Computed values

formula & space group & theory & m_e* [mₑ] \\
\hline
AsCaGaO & P6_3mc & DFT-r2SCAN & 0.29 \\